Computed values

Within r²SCAN-D4/SMD//B3LYP-D4, the solution-phase oxidation by HO$_{2}$⁻ of the Si–Si linkage in SiH(SiH$_{3}$)F–SiH$_{3}$ (a cluster mimicking silicon, with water as solvent) (1 M etchant, +3 explicit H2O, multi-step oxidation) (remark: this method missed its lab check; the change with temperature is unreliable; rough, as its top isn't a saddle) is found to have a decadic logarithm of the Eyring–Polanyi rate per bond in s⁻¹ at 80 °C with etchant at 1 mol dm⁻³ of 8.3.
Ge–Si bond cleavage in GeH(GeH$_{3}$)(SiH$_{3}$)-SiH$_{3}$ (a cluster model of SiGe) by F⁻ in aqueous solution (with 3 extra water molecules treated explicitly, 1 mol L⁻¹ etchant, direct pathway involving no adduct) was studied in ωB97M-V/C-PCM//B3LYP-D4 (remark: this method missed its lab check; the change with temperature is unreliable; ωB97M-V's barriers for Ge and SiGe are far above those from measured etch rates), where its decadic logarithm of the Eyring–Polanyi rate per bond in s⁻¹ at 80 °C with etchant at 1 mol dm⁻³ equals -15.1.
Within PBE0-D3(BJ)/SMD//B3LYP-D4, HF-induced Si–Si bond scission in the silicon model cluster Si(SiH$_{3}$)$_{2}$(OH)–SiH$_{3}$ in the aqueous phase (plus 3 explicit H2O, etchant conc. 1 M, proceeding associatively) (remark: this method missed its lab check; the change with temperature is unreliable) is found to have a decadic logarithm of the Eyring–Polanyi rate per bond in s⁻¹ at 80 °C with etchant at 1 mol dm⁻³ of -2.9.
Within PBE0-D3(BJ)/SMD//B3LYP-D4, Si(CH$_{3}$)$_{2}$(OH)–OSi(OH)$_{3}$ + H$_{3}$PO$_{4}$ (aqueous Si–O cleavage, low-k organosilicate cluster model) (with 3 extra water molecules treated explicitly, 1 mol L⁻¹ etchant, direct pathway involving no adduct) (remark: this method missed its lab check; the change with temperature is unreliable) is found to have a decadic logarithm of the Eyring–Polanyi rate per bond in s⁻¹ at 80 °C with etchant at 1 mol dm⁻³ of -2.7 and a decadic logarithm of the Eyring–Polanyi rate per bond in s⁻¹ at 160 °C with etchant at 1 mol dm⁻³ of -1.8.
NH$_{3}$-promoted Si–N hydrolysis of the silicon nitride model cluster Si(NH$_{2}$)$_{3}$-NH$_{2}$ in water (plus 3 explicit H2O, etchant conc. 1 M, proceeding associatively) was studied in r²SCAN-D4/SMD//B3LYP-D4 (remark: this method missed its lab check; the change with temperature is unreliable; ωB97M-V's Si-N barriers are far below those from measured etch rates), where its decadic logarithm of the Eyring–Polanyi rate per bond in s⁻¹ at 80 °C with etchant at 1 mol dm⁻³ equals 3.4.
Within PBE0-D3(BJ)/SMD//B3LYP-D4, the aqueous cleavage of the Si-O bond of Si(OH)2-O in the ring Si(OH)2O(Si(OH)2O)3 (a cluster model of SiO2) by acid hydrolysis with H3O⁺ (plus 3 explicit H2O, etchant conc. 1 M, proceeding associatively) (remark: this method missed its lab check; the change with temperature is unreliable; probably too high, as the hydronium must stay beside the bond) is found to have a decadic logarithm of the Eyring–Polanyi rate per bond in s⁻¹ at 80 °C with etchant at 1 mol dm⁻³ of -1.4 and a decadic logarithm of the Eyring–Polanyi rate per bond in s⁻¹ at 160 °C with etchant at 1 mol dm⁻³ of -0.8.
Within ωB97M-V/C-PCM//B3LYP-D4, the aqueous cleavage of the In-O bond of In(OH)2(H2O)-OSn(OH)3 (a cluster model of an oxide of In, Ga, Zn or Sn, such as IGZO or ITO) by water (hydrolysis pathway, in pure water, 3 extra water molecules treated explicitly) (remark: this method missed its lab check; the change with temperature is unreliable; the metal has fewer neighbors than in many solids, so may react far more easily than its film; the metal may hold too few waters; ωB97M-V's barriers on metals are below measured ones; forms with a further bridge, which can be much lower, were left out) is found to have a log10 of the per-bond transition state theory rate in s⁻¹ at 80 °C in pure H2O of 5.4 and a log10 of the per-bond transition state theory rate in s⁻¹ at 160 °C in pure H2O of 6.6.
the aqueous cleavage of the B-N bond of B(OH)2-NHBH2 (a cluster model of boron nitride) by H3PO4 (plus 3 explicit H2O, etchant conc. 1 M, proceeding associatively) was studied in r²SCAN-D4/SMD//B3LYP-D4 (remark: this method missed its lab check; the change with temperature is unreliable), where its decadic logarithm of the Eyring–Polanyi rate per bond in s⁻¹ at 80 °C with etchant at 1 mol dm⁻³ equals 0.2 and its decadic logarithm of the Eyring–Polanyi rate per bond in s⁻¹ at 160 °C with etchant at 1 mol dm⁻³ equals 0.6.
Within r²SCAN-D4/SMD//B3LYP-D4, Si–Si bond cleavage in the silicon cluster model Si(SiH$_{3}$)$_{2}$(OH)-SiH$_{3}$ by HF with HCl in aqueous solution (microsolvated by 3 additional H2O, c(preassociated etchant) = 1 mol/L, associative path) (remark: this method missed its lab check; the change with temperature is unreliable) is found to have a log10 of the pseudo-first-order Eyring rate constant per bond in s⁻¹ at 80 °C and 1 mol/L preassociated etchant of -6.4.
Within LC-ωPBE-D3(BJ)/SMD//B3LYP-D4, aqueous-phase rupture of the Zr–N linkage in Zr(OH)$_{3}$-NH$_{2}$, a molecular model of surface-oxidised zirconium nitride, by HF together with H$_{3}$O⁺ (3 additional explicit water molecules, 1 M preassociated etchant, incoming ligand binds to the metal first) (remark: this method missed its lab check; the change with temperature is unreliable; the metal has fewer neighbors than in many solids, so may react far more easily than its film; the metal may hold too few waters; ωB97M-V's barriers on metals are below measured ones) is found to have a log10 of the pseudo-first-order Eyring rate constant per bond in s⁻¹ at 80 °C and 1 mol/L preassociated etchant of 5.4.
Within ωB97M-V/C-PCM//B3LYP-D4, HF$_{2}$⁻ attack in aqueous solution that breaks the Si–Si bond of Si(OH)-Si below the dimer of a nine-atom Si(100) cluster passivated with hydrogen (plus 3 explicit H2O, etchant conc. 1 M, proceeding associatively) (remark: this method missed its lab check; the change with temperature is unreliable) is found to have a decadic logarithm of the Eyring–Polanyi rate per bond in s⁻¹ at 80 °C with etchant at 1 mol dm⁻³ of 2.8.
Within ωB97M-V/C-PCM//B3LYP-D4, the oxidation of the In–P bond in the InP cluster model In(OH)$_{2}$(H$_{2}$O)-PH$_{2}$ by HO$_{2}$⁻ in water (1 M etchant, +3 explicit H2O, multi-step oxidation) (remark: this method missed its lab check; the change with temperature is unreliable; B3LYP-D4 and ωB97M-V disagree, so the saddle may be misplaced; probably too high, as this functional overestimates saddles with a long O-O bond; the metal has fewer neighbors than in many solids, so may react far more easily than its film; the metal may hold too few waters; ωB97M-V's barriers on metals are below measured ones) is found to have a decadic logarithm of the Eyring–Polanyi rate per bond in s⁻¹ at 80 °C with etchant at 1 mol dm⁻³ of -4.6.
Within PBE0-D3(BJ)/SMD//B3LYP-D4, HF$_{2}$⁻-induced Si–O scission of Si(NH$_{2}$)$_{3}$-OSiH$_{3}$ (SiON cluster model) in water (plus 3 explicit H2O, etchant conc. 1 M, proceeding associatively) (remark: this method missed its lab check; the change with temperature is unreliable; probably overstates the barrier, as another protonated group would leave first) is found to have a decadic logarithm of the Eyring–Polanyi rate per bond in s⁻¹ at 80 °C with etchant at 1 mol dm⁻³ of 0.8.
Within LC-ωPBE-D3(BJ)/SMD//B3LYP-D4, the aqueous cleavage of the Si-H bond of Si(GeH3)(OH)2-H (a cluster model of SiGe) by HF (3 further explicit waters, etchant at 1 mol/L, associative path) (remark: this method missed its lab check; the change with temperature is unreliable) is found to have a decadic logarithm of the Eyring–Polanyi rate per bond in s⁻¹ at 80 °C with etchant at 1 mol dm⁻³ of 0.6.
Within r²SCAN-D4/SMD//B3LYP-D4, the oxidation of the Si–Ge bond in the SiGe cluster model Si(GeH$_{3}$)(OH)$_{2}$-GeH$_{3}$ by ClO⁻ in water (1 M etchant, +3 explicit H2O, multi-step oxidation) (remark: this method missed its lab check; the change with temperature is unreliable; ωB97M-V's barriers for Ge and SiGe are far above those from measured etch rates) is found to have a decadic logarithm of the Eyring–Polanyi rate per bond in s⁻¹ at 80 °C with etchant at 1 mol dm⁻³ of 5.6.
Within ωB97M-V/C-PCM//B3LYP-D4, aqueous-phase silicon–oxygen bond cleavage by OH⁻ in hydrogen silsesquioxane modeled as the SiH$_{2}$(OH)–OSiH$_{3}$ cluster (plus 3 explicit H2O, etchant conc. 1 M, proceeding associatively) (remark: this method missed its lab check; the change with temperature is unreliable) is found to have a decadic logarithm of the Eyring–Polanyi rate per bond in s⁻¹ at 80 °C with etchant at 1 mol dm⁻³ of 6.9.